Calculated properties

HgBe₂STe₂ (space group P3m1) by PET-OMat-S (machine-learned potential) => bulk modulus K 49 GPa
C (space group Ia3̄), +2.4% biaxial strain in the (110) plane by DFT (r2SCAN) => reciprocal of the direction-averaged inverse hole effective mass 0.466 m0, energy relative to the unstrained structure 21.32 meV/atom, direction-averaged in-plane stress σip (positive for tension) 24.52 GPa; vs experiment: unstrained C (diamond, Fd-3m): hole mass = 1.1 m_e (300 K)